{"formula": "tantalum niobium germanide (Ta2NbGe6)", "sg": "C222", "xc": "optB88-vdW", "remark": "doubtful: it includes the strain energy of another functional's geometry", "formation energy [eV per atom]": -0.12}
{"formula": "ordered GaSe0.5S0.5", "sg": "P-6m2", "case": "ε_[1-100] = -1.6%, uniaxial", "xc": "PBE+D3(BJ)", "V/N [Å3/atom]": 22.9}
{"formula": "indium gallium oxide (InGaO3)", "sg": "R3c", "case": "ε_[0001] = +1.5%, uniaxial", "xc": "r2SCAN meta-GGA", "wavenumber of the lowest-lying optical phonon at the Brillouin zone centre (negative if imaginary) [cm-1]": 136.9}
{"formula": "CaTiB4C4", "sg": "P4/m", "case": "biaxial ε_∥ = -1%, (001) plane", "xc": "DFT (PBEsol)", "(001) out-of-plane strain [%]": 0.145}